A (11-1) slab of Ag<sub>2</sub>GeTe<sub>3</sub> (Cc) (terminated by Te over Te and AgGe, from the bulk band edges) was studied in HSE06 hybrid DFT, where its conduction band minimum below the vacuum level equals 4.63 eV.
Within r2SCAN meta-GGA, antiperovskite AgMn₃N(111) surface (#221) (Mn₃Ag termination above N and, on the other side, N termination above Mn₃Ag) is found to have a mean specific surface energy of 1.80 J/m² and a half the trace of the mean surface stress tensor (tensile positive) of -0.2 N/m.
Al migration by the vacancy mechanism in CaF2 (Fm-3m) (fluorite-type, on Ca's site, paired with a vacancy of Ca, charge -1) was studied in HSE06 hybrid DFT, where its migration energy (E<sub>m</sub>) for three-dimensional transport equals 1.53 eV and its energy of the highest-lying transition state in which the impurity atom moves equals 1.21 eV.
A (011) slab of DyAgSe<sub>2</sub> (P2<sub>1</sub>2<sub>1</sub>2<sub>1</sub>) (terminated by Ag over Se) was studied in r2SCAN meta-GGA, where its E<sub>surf</sub> equals 0.51 J/m².
Cu<sub>2</sub>SiTe<sub>3</sub> (Imm2) was studied in r²SCAN+rVV10, where its atomic volume equals 25.6 Å3/atom.
Within HSE06 hybrid DFT, the (110) surface of zinc-blende AlAs (F-43m) (ending in AlAs over AlAs, from the bulk band edges) is found to have an IP of 5.78 eV. Measurements on AlAs (F-43m) find an ionisation energy of 6 eV.
A (001) slab of Mn<sub>3</sub>Au<sub>11</sub> (C2/m) (terminated by a half-occupied layer of Au over Au, Mn, Au, Au, Au, Au, Mn, Au, Au, Au and Mn and, on the other side, terminated by a half-occupied layer of Au over Au, Au, Mn, Au, Au, Au and Mn) was studied in r2SCAN meta-GGA, where its mean specific surface energy equals 1.19 J/m² and its half the trace of the mean surface stress tensor (tensile positive) equals 1.0 N/m.
A missing rhenium atom in Re<sub>6</sub>Se<sub>7</sub>I<sub>4</sub> (R3c) (Wyckoff site 18b, x = 0.16, y = 0.02, z = 0.57, at equilibrium with the host's decomposition phases) was studied in r²SCAN+rVV10 with HSE06 band edges (remark: further charges may be stable), where its formation energy ΔE<sub>f</sub> with the Fermi level at the center of the bandgap equals 3.27 eV.
Within r²SCAN+U, a substitutionally disordered alloy of BaCo<sub>x</sub>Mg<sub>1−x</sub>F<sub>4</sub> (x = 0.5) (P1) is found to have an E<sub>f</sub> of -3.66 eV/atom.
A neutral missing aluminum atom in Al<sub>2</sub>SiS (I-42d) (Al-rich) was studied in r2SCAN meta-GGA, where its unrelaxed defect formation energy equals 3.30 eV.
A (110) slab of LaPt<sub>2</sub>Cu<sub>3</sub> (Cmmm) (terminated by LaPt over Cu and, on the other side, terminated by Cu over PtCu) was studied in r2SCAN meta-GGA, where its mean specific surface energy equals 1.56 J/m² and its half the trace of the mean surface stress tensor (tensile positive) equals 1.4 N/m.
Within r²SCAN with HSE06 band edges, sulfur at the fluorine position in La<sub>3</sub>Mo<sub>4</sub>O<sub>16</sub>F (P-1) (remark: further charges may be stable) is found to have a PL FWHM (300 K, hole capture, initial charge -1) of 0.57 eV.
Within r²SCAN with HSE06 band edges, Al on Si's site in rhombohedral Ca3SiO5 (R3m) (site 3a at 0 0 0.66) (remark: further charges may be stable; The perfect crystal gains by a distortion that a defect or a carrier set off in another calculation, so it is probably unstable at 0 K, and these numbers are for the undistorted form) is found to have a ZPL energy for electron capture by the 0 charge state of 3.41 eV, a relaxation energy E<sub>rel</sub> (electron capture, initial charge 0) of 1.23 eV, an average phonon energy for electron capture in charge state 0 of 57 meV, a lower bound on the electron–phonon coupling strength (Huang–Rhys S) for electron capture at defect charge 0 of 21.4, a classical electron capture barrier for charge state 0 of 0.97 eV and a peak emission energy E<sub>em</sub> for electron capture at charge 0 (if radiative) of 2.18 eV.
Within r²SCAN+rVV10 with HSE06 band edges, indium at the cadmium position in Cd<sub>4</sub>Te<sub>2</sub>SeS (I-42m) (growth conditions most conducive to defect formation) is found to have a formation energy ΔE<sub>f</sub> with the Fermi level at the center of the bandgap of -0.25 eV.
Within r²SCAN with HSE06 band edges, an interstitial hydrogen atom in russellite Bi<sub>2</sub>WO<sub>6</sub> is found to have a number of unpaired electrons (q = +1) of 0.00, a number of unpaired electrons (q = 0) of 1 and a number of unpaired electrons (q = -1) of 0.00.
A defect pair of sulfur at the oxygen position and tin at the silicon position in alpha-quartz SiO<sub>2</sub> (P3<sub>2</sub>21) was studied in HSE06 hybrid DFT, where its pair binding energy (> 0 is attractive) for S<sub>O</sub><sup>+</sup> + Sn<sub>Si</sub><sup>0</sup> → (S<sub>O</sub>-Sn<sub>Si</sub>)<sup>+</sup> equals 0.65 eV and its pair binding energy (> 0 is attractive) for S<sub>O</sub><sup>0</sup> + Sn<sub>Si</sub><sup>0</sup> → (S<sub>O</sub>-Sn<sub>Si</sub>)<sup>0</sup> equals 0.86 eV.
The (100) surface of antiperovskite Sc3AlC (Pm-3m) (ending in ScAl over Sc2C) was studied in r2SCAN meta-GGA, where its work function φ equals 3.30 eV.
Within HSE06 hybrid DFT, an oxygen–silicon divacancy in zircon (ZrSiO<sub>4</sub>) (remark: the host may rearrange around v_O–v_Si(+1); v_O–v_Si can rearrange into a lower defect) is found to have an E(+/2-) - E<sub>VBM</sub> of 2.44 eV and an E<sub>CBM</sub> - E(+/2-) of 4.01 eV.
Ga on Sn's site next to Ga on Sn's site in α-SnO (P4/nmm) was studied in HSE06 hybrid DFT, where its pair binding energy (> 0 is attractive) for Fermi level at the valence band maximum equals 0.77 eV, its pair binding energy (> 0 is attractive) for Fermi level in the middle of the gap equals 0.41 eV, its pair binding energy (> 0 is attractive) for Fermi level at the conduction band minimum equals -0.18 eV and its pair binding energy (> 0 is attractive) for neutral defects equals 0.58 eV.
Within r2SCAN meta-GGA, a (101) slab of Sc<sub>2</sub>HfAlC (P4/mmm) (terminated by a half-occupied layer of ScHf over ScAlC) is found to have a surface relaxation Δz of the outer Sc atoms (relative to the slab center, outward positive) of 0.01 Å and a surface relaxation Δz of the outer Hf atoms (relative to the slab center, outward positive) of -0.24 Å.
An interstitial hydrogen atom in K<sub>3</sub>Ag<sub>3</sub>As<sub>2</sub> (R-3m) was studied in HSE06 hybrid DFT, where its E(+/-) - E<sub>VBM</sub> equals 1.26 eV and its E<sub>CBM</sub> - E(+/-) equals 0.38 eV.
Bromine at the sulfur position in RhSF (P3m1) was studied in r²SCAN+rVV10 with HSE06 band edges, where its number of unpaired electrons (q = +1) equals 0.00, its number of unpaired electrons (q = 0) equals 1 and its number of unpaired electrons (q = -1) equals 2.
Fe on Zn's site in Sr2Zn2O2SeS (P3m1) (site 1c at 2/3 1/3 0.26) was studied in r²SCAN with HSE06 band edges, where its E(+/0) - E<sub>VBM</sub> equals 1.17 eV, its E<sub>CBM</sub> - E(+/0) equals 1.93 eV, its E(0/-) - E<sub>VBM</sub> equals 3.01 eV and its E<sub>CBM</sub> - E(0/-) equals 0.09 eV.
YAB (YAl<sub>3</sub>(BO<sub>3</sub>)<sub>4</sub>) was studied in r²SCAN with HSE06 band edges (remark: only lower bounds), where its p-type Fermi-level pinning energy relative to the valence band maximum equals 1.17 eV and its n-type doping limit below the CBM equals 1.72 eV.
Magnesium at the aluminum position in Rh2O3(II)-type Al<sub>2</sub>O<sub>3</sub> (growth conditions most conducive to defect formation) was studied in r²SCAN with HSE06 band edges (remark: further charges may be stable), where its formation energy ΔE<sub>f</sub> with the Fermi level at the center of the bandgap equals 1.55 eV.
Within r²SCAN+U, a substitutionally disordered alloy of LuNi<sub>x</sub>Fe<sub>1−x</sub>O<sub>3</sub> (x = 0.5) (Pnma) is found to have an average Ni–O nearest-neighbor distance of 1.99 Å and an average Fe–O nearest-neighbor distance of 1.99 Å.
A random alloy of Gd2Mo0.5Ti1.5O7 (I41/a) was studied in HSE06 hybrid DFT, where its theoretical band-gap energy equals 1.67 eV.
Within r²SCAN with HSE06 band edges, antisite beryllium on the silicon sublattice in BaBe<sub>2</sub>Si<sub>2</sub>O<sub>7</sub> (Pmn2<sub>1</sub>) (growth conditions most conducive to defect formation) (remark: further charges may be stable) is found to have a formation energy ΔE<sub>f</sub> with the Fermi level at the center of the bandgap of 0.48 eV.
A (100) slab of UTeSe (Pnma) (terminated by Te over Se) was studied in r²SCAN+rVV10, where its surface relaxation Δz of the outer Te atoms (relative to the slab center, outward positive) equals -0.09 Å.
Within r²SCAN+rVV10, a neutral missing oxygen atom in Te<sub>2</sub>SO<sub>7</sub> (Pmn2<sub>1</sub>) (4b position, fractional coordinates (0.14, 0.48, 0.64), oxygen-rich conditions) is found to have an unrelaxed defect formation energy of 3.03 eV and a change in net magnetisation of 0.0 μB.
Si on V's site in SrV2O6 (C2/m) was studied in r²SCAN with HSE06 band edges (remark: The perfect crystal gains by a distortion that a defect or a carrier set off in another calculation, so it is probably unstable at 0 K, and these numbers are for the undistorted form), where its number of unpaired electrons (q = +2) equals 1, its number of unpaired electrons (q = +1) equals 0.00 and its number of unpaired electrons (q = -1) equals 0.00.
Within HSE06 hybrid DFT, antisite sulfur on the zinc sublattice in Mg<sub>2</sub>ZnS<sub>3</sub> (Cc) is found to have an E(2+/+) - E<sub>VBM</sub> of 0.33 eV, an E<sub>CBM</sub> - E(2+/+) of 3.77 eV, an E(+/0) - E<sub>VBM</sub> of 1.01 eV, an E<sub>CBM</sub> - E(+/0) of 3.09 eV, an E(0/-) - E<sub>VBM</sub> of 2.36 eV and an E<sub>CBM</sub> - E(0/-) of 1.74 eV.